Computed values

AgCu₂Bi (space group #216), in the unit cell of AgCu₂Sn by PET-OMat-S (machine-learned potential) → lowest ω_opt(Γ) (< 0 if imaginary) 95.04 1/cm